{"compound": "vapor-phase ligand metathesis of Al(CH3)2Cl with SiH2I2 giving Al(CH3)2I and SiH2ClI", "method": "PW6B95-D3(BJ)//ωB97X-D3(BJ)", "remark": "not checked against measurements", "reaction enthalpy ΔHr (298 K) [kJ/mol]": 0.7}
{"compound": "alpha-Al2O3", "space_group": "R-3c", "system": "Tc on Al's site, charge 0, spin 1, about C1 symmetry, nucleus: Al with 6 O at 1.85 to 1.99 Å, 3.53 Å from the atom with the most spin", "method": "HSE06", "remark": "the isotropic part lacks core polarization", "principal ²⁷Al hyperfine coupling of smallest magnitude [MHz]": 5.63, "intermediate-magnitude principal value of the ²⁷Al hyperfine tensor [MHz]": 5.74, "largest-magnitude principal value of the ²⁷Al hyperfine tensor [MHz]": 8.16}